Within r2SCAN on r2SCAN+rVV10 geometries, a surface Si atom (bonded to H and 2 Si, and to Cl of the adsorbate; level with the adsorbate-free surface's top heavy atom) beside reacted SnCl4 (split into Cl3Sn (on Si) and Cl (on Si)) on Si(100)-(2×1), with one H on each dimer atom (coverage 0.85 per nm²) (remark: other products may be lower) is found to have a Si Bader charge (ground state) of 1.14 e and a Bader charge on Si in the core-hole state, including the charge of the hole of 0.20 e. A surface Si atom (bonded to O and 2 C, and to O of the adsorbate; 1.4 Å below the adsorbate-free surface's top heavy atom) beside reacted acetic acid (turned into C3H7O2 (with CH3 from the slab, on Si)) on trimethylsilylated α-cristobalite SiO2(101) (2.4 OSiMe3/nm², 2.4 OH/nm²) (coverage 0.61 × 10¹⁴ cm⁻²) was studied in r2SCAN on r2SCAN+rVV10 geometries (remark: one of several forms of this termination; other products may be lower), where its Si Bader charge (ground state) equals 3.01 e and its Bader charge on Si in the core-hole state, including the charge of the hole equals 2.61 e.